DFT results

crystal  space group  system  method  result
Na3SbO3  I-43m  (310)-oriented surface, terminated by Na (out of NaO), with O (out of NaO), Sb, Na (out of NaSb), a half layer of Na2O2, O, Na (out of NaO), Na (out of NaO), O (out of NaO), O (out of NaO) and O beneath and, on the other side, terminated by Na (out of NaO), with Na (out of NaO), O (out of NaO), O (out of NaO), a half layer of Na2O2, Sb (out of NaSb), Na (out of NaO), O (out of NaO) and Sb beneath  r2SCAN meta-GGA  mean E_surf 0.39 J m-2; empty surface state depth below E_C 0.39 eV; directionally averaged mean tensile surface stress f 0.2 N/m
HoMgSn  I4/mmm  (110) surface, ending in Mg over HoSn and, on the other side, ending in HoSn over Mg  r2SCAN meta-GGA  mean E_surf 1.02 J m-2; directionally averaged mean tensile surface stress f 0.7 N/m
ordered HgGe0.5Si0.5As2  I-4  (110)-oriented surface, terminated by a half layer of As, with HgGe beneath and, on the other side, terminated by a half layer of As, with As and HgSi beneath  r²SCAN+rVV10  mean E_surf 0.79 J m-2; directionally averaged mean tensile surface stress f 0.7 N/m
G-phase Nb6Ni16Si7  -  (111)-oriented surface, terminated by 3 Nb, with 3 Ni beneath and, on the other side, terminated by 3 Ni, with Ni2Si4 beneath  r2SCAN meta-GGA  mean E_surf 2.62 J m-2; directionally averaged mean tensile surface stress f 1.6 N/m
Ag3InGa2Se6  I-4  (105) surface, ending in Se over Ga, Se and InSe and, on the other side, ending in Ag over Se  r²SCAN+rVV10  mean E_surf 0.50 J m-2; directionally averaged mean tensile surface stress f 0.3 N/m
Ba3Ga3Si  Imm2  (101)-oriented surface, terminated by a half layer of Ba, with Ga, Ba and Si beneath and, on the other side, terminated by a half layer of Ba, with Ga, Ba and Ga beneath  r2SCAN meta-GGA  mean E_surf 0.70 J m-2; directionally averaged mean tensile surface stress f 0.4 N/m
Fe3Co4Si  I4/mmm  (101)-oriented surface, Co-terminated, with Si beneath and, on the other side, Fe-terminated, with Co, Fe, Co and Fe beneath  r2SCAN meta-GGA  mean E_surf 2.75 J m-2; directionally averaged mean tensile surface stress f 2.4 N/m
Sc5Ti3N8  R-3m  (10-11) surface, ending in half a plane of Sc2Ti2 over 4 N  r2SCAN meta-GGA  mean E_surf 3.28 J m-2; directionally averaged mean tensile surface stress f -1.6 N/m
UCu4Al8  I4/mmm  (100)-oriented surface, Al-terminated, with Al and 4 Cu beneath and, on the other side, UAl4-terminated, with Al beneath  r2SCAN meta-GGA  mean E_surf 1.21 J m-2; directionally averaged mean tensile surface stress f 1.9 N/m
Sc4Co7Ge6  Im-3m  (110)-oriented surface, terminated by a half layer of Co, with 2 Ge beneath and, on the other side, terminated by a half layer of Co, with Sc2CoGe2 beneath  r2SCAN meta-GGA  mean E_surf 1.94 J m-2; directionally averaged mean tensile surface stress f 0.4 N/m
ordered HgSe0.8S0.2  R3m  (10-11)-oriented surface, terminated by a half layer of Hg, with Se, Hg, Se, Hg, Se, Hg and S beneath and, on the other side, terminated by a half layer of Hg, with Se, Hg and S beneath  r²SCAN+rVV10  mean E_surf 0.38 J m-2; directionally averaged mean tensile surface stress f 0.2 N/m
Sc3AgZn2  P4/mmm  (001)-oriented surface, Sc-terminated, with Zn beneath and, on the other side, Ag-terminated, with Sc beneath  r2SCAN meta-GGA  mean E_surf 1.44 J m-2; directionally averaged mean tensile surface stress f 1.6 N/m
HoAu3Al7  R-3c  (10-11) surface, ending in AuAl over Ho and, on the other side, ending in Al over Al and AuAl  r2SCAN meta-GGA  mean E_surf 1.39 J m-2; directionally averaged mean tensile surface stress f 0.7 N/m
MnPd7P2  I4/mmm  (001)-oriented surface, terminated by 2 Pd, with P beneath and, on the other side, P-terminated, with 2 Pd beneath  r2SCAN meta-GGA  mean E_surf 1.17 J m-2; directionally averaged mean tensile surface stress f 1.7 N/m
A15 V3Pt  Pm-3n  (110) surface, ending in V over V and Pt and, on the other side, ending in V over Pt  r2SCAN meta-GGA  mean E_surf 2.87 J m-2; directionally averaged mean tensile surface stress f 0.4 N/m
Fe3AlC  R-3m  (11-20)-oriented surface, terminated by 2 Fe, with FeAlC beneath and, on the other side, FeAlC-terminated, with 2 Fe beneath  r2SCAN meta-GGA  mean E_surf 2.43 J m-2; directionally averaged mean tensile surface stress f 1.2 N/m